PBE gives LaBiFe2O6 [R3, No. 146] a unit-cell parameter a of 5.618 angstrom and a unit-cell parameter c of 13.79 angstrom.

HSE06@PBE predicts that an atomically thin sheet of ordered MoS1.5Se0.5 [Pm, No. 6] (1 layer) has an ionisation energy of 5.88 eV.

r2SCAN+D3(BJ) gives CdAsSe3 [R-3] a mass density of 5.473 g/cm3, an average nearest-neighbor distance ⟨d_NN⟩ of 2.412 angstrom, a unit-cell parameter a of 6.610 angstrom, a unit-cell parameter c of 20.41 angstrom and an avg. distance from As to its 4 NNs of 2.347 angstrom.

PBEsol predicts that Cu(001) surface (10.7 Å film) has an average nearest-neighbor distance ⟨d_NN⟩ of 2.492 angstrom, a height difference between the highest and lowest nuclei in the film of 8.795 angstrom and a shortest interatomic distance of 2.480 angstrom.

r2SCAN gives Mg2Sc [P6_3/mmc, No. 194] a unit-cell parameter a of 3.238 angstrom, a unit-cell parameter c of 15.64 angstrom, a mass density of 2.187 g/cm3, an average nearest-neighbor distance ⟨d_NN⟩ of 3.202 angstrom and a shortest interatomic distance of 3.196 angstrom.

MACE-MPA-0 (machine-learned potential) gives a neutral native oxygen interstitial (O_i) in ilmenite-type NaNbO3 (40-atom cell, from the pure elements) an E_form of 0.96 eV.

HSEsol gives ScGe2SbSe5 [P3m1] a computed minimum direct energy gap of 0.963 eV.

LDA predicts that ordered Hg0.5Zn0.5Se(11-20) surface [P3m1, No. 156] (6.2 Å film) has an ionisation energy of 5.95 eV.

MACE-MPA-0+D3(BJ) (machine-learned potential) predicts that an atomically thin sheet of CdI2-type HfS2 (3 layers) has a cleavage energy of 0.37 J/m^2.

r2SCAN+rVV10 gives a sheet of GeBiSbTe4 [R3m] (2 layers) a cleavage energy of 0.33 J/m^2.

PBEsol predicts that an aluminum-on-gallium substitution (AlGa) (site 6 of 6) in Ga6AsSb5 [Cm, No. 8] (1 in 18) has a ΔE_sub of 0.01 eV.

PBE predicts that a film, in (10-10) orientation, of MgCd2Zn3O6 (about 10 Å thick ({11-20} on the underlying hexagonal axes), with Ge for the outermost Cd) has an ionisation energy of 5.63 eV.

PBEsol predicts that rutile-type ZrO2(001) surface [P4_2/mnm, No. 136] (9.7 Å film) has an ionisation energy of 6.05 eV.

PBEsol predicts that ordered In0.75Al0.25N [Pm, No. 6] has a computed maximum bandgap in the neighbourhood of the Fermi energy of 0.355 eV and a computed ε(lowest unoccupied) − ε(highest occupied) of 0.355 eV.

PBE predicts that the (110) surface of LaSO [Cmce] (13.4 Å film) has an ionisation energy of 3.40 eV.

r2SCAN predicts that Nb2CN(11-20) surface [P3m1, No. 156] (4.9 Å film) has a D(E) averaged from about 0.2 eV below to about 0.2 eV above E_F of 0.330 states/eV per atom.